We ran DFT (r2SCAN) on cubic PdBiTe (P213) and found that its total magnetic moment per atom is 0.0 μ_B/atom.
When monoclinic ordered Mg0.25Zn0.75O (Cm) is calculated with Boltzmann equation in r²SCAN, the wave-like tunneling fraction of the lattice thermal conductivity at room temperature from the Boltzmann transport equation with r2SCAN is 0.63 %, the lattice thermal conductivity anisotropy ratio κ_max/κ_min at room temperature (BTE, r2SCAN) is 1.22, the κ_lat along the lowest-conductivity axis (T = 300 K, BTE, r²SCAN) is 26.29 W/(m·K), the mean relative phonon linewidth at room temperature (BTE, r2SCAN) is 0.93 % and the average lattice thermal conductivity at room temperature (r2SCAN) is 28.29 W/(m·K).